Simulation summary

Task: estimate the r2SCAN result for a configurationally random alloy of Ti0.25Hf0.75P2 (No. 62).
Answer: energy of formation -1.0 eV per atom

Q: What does r2SCAN give for a (001)-oriented barium metaniobate surface (No. 51) (top layer half a plane of O, then O, from the bulk band edges)?
A: The ionization potential is 6.9 eV.

Task: estimate the HSE06 result for the (001) surface of Ca2GaMoO6 (P21/c) (ending in half a plane of Ca2O2 over 2 O, from the bulk band edges).
Answer: ionization potential 3.0 eV

Task: estimate the r²SCAN+U result for a (0001)-oriented MoSrF6 surface (No. 148) (top layer 3 F, then Mo, from the bulk band edges).
Answer: ionization potential 7.8 eV